compound  theory  remark  result
rhombohedral GeTe(112̄0)/t-HfO₂(100), fit 2  r²SCAN+rVV10  -  work of separation 0.754 J/m²; shortest distance across 1.87 Å; interface dipole 1.25 eV
cubic AlSb(111)B/rhombohedral Ga₂O₃(0001)  r²SCAN+rVV10  -  work of separation 1.94 J/m²; shortest distance across 1.76 Å; interface dipole 0.655 eV
Fm-3m SrCl2(111) on P63/mmc MgMoN2(0001)  r²SCAN+rVV10  -  work of separation 0.424 J/m²; shortest distance across 2.51 Å; interface dipole -0.650 eV
Fm-3m Cu(110) on C2/c Nb2O5(100)  r²SCAN+rVV10  this method failed a lab check: work of separation  work of separation 1.04 J/m²
tetragonal BiOI(001)/hexagonal MoSe₂(0001)  r²SCAN+rVV10  -  work of separation 0.265 J/m²; shortest distance across 3.83 Å; interface dipole -0.0303 eV
cubic LaSe(100)/fcc Cu(100), fit 4  r²SCAN+rVV10  -  work of separation 1.69 J/m²; shortest distance across 2.62 Å; contact potential -2.40 eV
cubic TiC(100)/cubic Th₃P₄(100)  r²SCAN+rVV10  this method failed a lab check: work of separation  work of separation 1.34 J/m²
trigonal Ge₂Sb₂Te₅(0001)/rhombohedral Bi₂Te₃(0001)  r²SCAN+rVV10  -  work of separation 0.326 J/m²; shortest distance across 3.82 Å; interface dipole 0.109 eV
monoclinic Co₂Al₉(001)/cubic NdSe(100)  r²SCAN+rVV10  -  work of separation 1.87 J/m²; shortest distance across 2.34 Å; contact potential 2.05 eV
B2 NdCd(110)/face-centered cubic Au(111)  r²SCAN+rVV10  -  work of separation 2.69 J/m²; shortest distance across 2.75 Å; contact potential -1.69 eV
Fm-3m Pt(111) on Pm-3m TmIn3(111)  r²SCAN+rVV10  -  work of separation 3.65 J/m²; shortest distance across 2.56 Å; contact potential 1.73 eV
tetragonal FeNi(101)/hexagonal Mg(101̄0), fit 3  r²SCAN+rVV10  -  work of separation 2.49 J/m²; shortest distance across 2.41 Å; contact potential 1.16 eV